Calculated properties

amorphous InGaZnO4, Ga atom (bonded to 5 O; 3.43 Å from the defect) at an O vacancy (charge 0; the missing O was bonded to 1 In, 1 Ga and 1 Zn; nearest metals In at 1.6 Å, Ga at 1.6 Å, Zn at 2.7 Å, Zn at 3.1 Å and Ga at 3.4 Å) / HSE06 on r²SCAN geometries (remark: such values missed their lab check; a learned potential made the glass; the sign means little, as η is near 1) / NQCC C_Q for Ga-71: 11.0 MHz
amorphous Ga2O3, Ga atom (bonded to 6 O at 1.90 to 2.24 Å), pristine structure from quench run 2 / r2SCAN (remark: such values missed their lab check; a learned potential made the glass) / NQCC C_Q for Ga-71: -13.6 MHz / EFG asymmetry parameter η: 0.77
amorphous phase of In-Ga-Zn-O with 2:2:1 cation stoichiometry, Ga atom (bonded to 4 O at 1.79 to 1.89 Å), pristine structure from quench run 4 / r²SCAN with semicore states (remark: such values missed their lab check; a learned potential made the glass) / NQCC C_Q for Ga-71: -13.3 MHz